Computed values

According to r2SCAN, ZrNiCu2 (P21/c) has a theoretical electronic band gap of 0.0 eV.
At the r2SCAN level, Sr₂NiGa₅Si (Pmmm, no. 47) shows a theoretical electronic band gap of 0.0 eV.
According to HSE06, ordered Cs₁.₅Rb₀.₅PbSn₀.₅Si₀.₅ (Cc, no. 9) has a theoretical electronic band gap of 1.2 eV.
According to r2SCAN, Nb2HgZn2Al2Si2 (Cmcm) has a theoretical electronic band gap of 0.0 eV.
According to HSE06, double perovskite Ba₂CaTeO₆ has a theoretical electronic band gap of 5.3 eV.
At the HSE06 level, PaSb (R3̄m, no. 166) shows a theoretical electronic band gap of 0.0 eV.
At the r2SCAN level, Cu2MoO3 (C2/m) shows a theoretical electronic band gap of 0.0 eV.
At the r2SCAN+rVV10 level, Rb₂(NH₂)Cl (Pnma, no. 62) shows a theoretical electronic band gap of 2.9 eV.
According to r2SCAN, CaIn3Ge4 (I-4m2) has a theoretical electronic band gap of 0.0 eV.
At the evGW0 level, InGa(BO3)2 (R-3) shows a theoretical electronic band gap of 6.6 eV.
At the PBEsol level, Nb₂NiPd₉ (I4/mmm, no. 139) shows a theoretical electronic band gap of 0.0 eV.
According to r2SCAN, YPtGe (Pmmn) has a theoretical electronic band gap of 0.0 eV.